Simulation summary

* stibnite diantimony trisulfide (Pnma, no. 62), C replacing Sb, 4c Wyckoff site, 5 S neighbors, mean distance 2.70 Å: DD-RSH-CAM (remark: a charge may not be stable; this method missed its lab check) (+/0) CTL above the VBM 1.36 eV, (+/0) CTL below the CBM 0.45 eV, (0/-) CTL above the VBM 1.58 eV, (0/-) CTL below the CBM 0.23 eV
* monoclinic gallium sesquioxide, Co replacing Ga, 6-fold O-coordinated Ga site, mean distance 2.00 Å, total magnetic moment 2 μB for q = 0 and 3 μB for q = -1, metastable configuration for q = 0: HISS (remark: a lower electronic state was found; this method missed its lab check) (0/-) CTL above the VBM 2.47 eV, (0/-) CTL below the CBM 2.92 eV
* beta-trisilicon tetranitride (P6<sub>3</sub>/m, no. 176), C replacing Si adjacent to Al replacing Si, most stable geometry for each charge state: r2SCAN (remark: the pair may not be bound; its two charges lie on unlike sites or axes; not checked against measurements) (-/2-) CTL above the VBM 3.84 eV, ∂(ε(-1/-2) − E<sub>VBM</sub>)/∂P 48 meV/GPa, pressure coefficient of the depth of the (-1/-2) charge transition level below the conduction band edge -33 meV/GPa
* extra titanium atom in fluorosilicate glass (SiOF) with F content of 7%, ensemble mean over amorphous models, lowest-energy site in each: HSE06 on r2SCAN geometries (remark: not checked against measurements; the glass is a bond-switching model) (3+/2+) CTL above the VBM 0.95 eV, (2+/+) CTL above the VBM 4.10 eV, (+/0) CTL above the VBM 5.01 eV
* GaAlSb2 (P-4m2), W on Al's site, an ordered alloy: DD-RSH-CAM (remark: spin-orbit coupling matters here, and is left out; less sure for a partly filled d or f shell; a charge may not be stable) (0/-) CTL above the VBM 1.12 eV, (0/-) CTL below the CBM 0.04 eV
* ferroelectric orthorhombic zirconium(IV) oxide, Si at an interstitial site: DD-RSH-CAM (remark: a lower state may be missing; this method missed its lab check) (0/2-) CTL above the VBM 5.42 eV, (0/2-) CTL below the CBM 1.06 eV
* zinc monoxide (ZnO), Bi replacing Zn, total spin moment of 0 μB in the +3 charge state and 1 μB in the +2 charge state: HSE06 (3+/2+) CTL above the VBM 0.13 eV, (3+/2+) CTL below the CBM 2.41 eV
* BiSbTe<sub>3</sub> (P2/m, no. 10), Si replacing Sb, chemically ordered alloy: HSE06 (remark: an unsure finite-size correction; spin-orbit coupling matters here, and is left out; this method missed its lab check) (+/-) CTL above the VBM 0.18 eV, (+/-) CTL below the CBM 0.45 eV
* interstitial Fe in a-SiN:H with 20 at.% H, ensemble mean over amorphous models, lowest-energy site in each: HSE06 on r2SCAN geometries (remark: not checked against measurements; the glass is a bond-switching model; the guest binds to a flaw of the glass in some cells; inside a band) (3+/2+) CTL above the VBM -0.36 eV
* rhombohedral yttrium oxide fluoride (R-3m, no. 166), Nb replacing Y: HSE06 (remark: less sure for a partly filled d or f shell; the carriers may be the host's own; a charge may not be stable; the host's gap may be too narrow) (0/2-) CTL above the VBM 6.08 eV, (0/2-) CTL below the CBM 0.56 eV
* α-aluminum(III) oxide (R-3c, no. 167), H at an interstitial site adjacent to F replacing O, total spin moment of 1 μB in the +1 charge state and 0 μB in the 0 charge state: r2SCAN (remark: one charge is never the lowest (negative U); this method missed its lab check) (+/0) CTL above the VBM 3.24 eV, (+/0) CTL below the CBM 3.91 eV
* a vacancy of In beside an adatom of H in free-standing monolayer InSe: r2SCAN+rVV10 (remark: one charge is never the lowest in HSE06 (negative U); a lower state was found; such values missed their lab check) (2+/+) CTL above the VBM -0.07 eV, (2+/+) CTL below the CBM 2.14 eV, (+2/+1) charge transition level relative to the vacuum level -6.33 eV
* wurtzite GaN (P63mc), Ca on Ga's site next to interstitial F, in its lowest form at each charge: HSE06 (remark: not checked against measurements) (-/2-) CTL above the VBM 1.34 eV, ∂(ε(-1/-2) − E<sub>VBM</sub>)/∂P 8 meV/GPa, pressure coefficient of the depth of the (-1/-2) charge transition level below the conduction band edge 30 meV/GPa
* Ga7AlAs8 (F-43m), C on As's site, an ordered alloy, on the 16e site with 1 Al + 3 Ga neighbours at a mean 2.45 Å: HSE06 + a hydrogenic model with r2SCAN's band mass (remark: spin-orbit coupling matters here, and is left out; not checked against measurements) (0/-) CTL above the VBM 0.04 eV, (0/-) CTL below the CBM 1.45 eV
* interstitial O in amorphous In-Zn oxide (In:Zn = 1:2), at a site where it rests at charge 0 as a peroxide ion, with O bonded to Zn at 1.97 Å, Zn at 2.08 Å, and O bonded to In at 2.13 Å, In at 2.23 Å, Zn at 2.42 Å: r2SCAN (remark: a learned potential made the glass; not checked against measurements, and a related check on crystals missed; one site in one model; includes a lasting rearrangement of the glass) (0/2-) CTL above the VBM 0.53 eV
* IGZO (ZnInGaO<sub>4</sub>) (R3m, no. 160), Ca replacing Ga: HSE06 (remark: a lower state may be missing; the carriers may be the host's own; a charge may not be stable; the host's gap may be too narrow; not checked against measurements) (+/0) CTL above the VBM 0.34 eV, (+/0) CTL below the CBM 2.72 eV